A surface Si atom (bonded to 3 Si, and to Ti of the adsorbate; 0.1 Å below the adsorbate-free surface's top heavy atom; one of 2 alike) beside intact adsorbed Ti(NMe2)4 on unpassivated silicon (100) in the p(2×2) tilted-dimer structure (0.85 nm⁻² coverage) was studied in r²SCAN ΔSCF on r²SCAN+rVV10 geometries (remark: its lab check passed, but had no case like this; partly dissociated, with a bond stretched by over 18%), where its Si 2p3/2 XPS peak position on a binding-energy scale zeroed at the adsorbate-free surface's vacuum level and calibrated with one measured line equals 103.63 eV, its XPS chemical shift of Si 2p3/2 from the substrate component equals -0.62 eV, its initial-state Si 2p3/2 chemical shift referenced to the substrate signal equals -0.53 eV and its final-state contribution to the Si 2p3/2 core-level shift relative to the substrate peak equals -0.09 eV.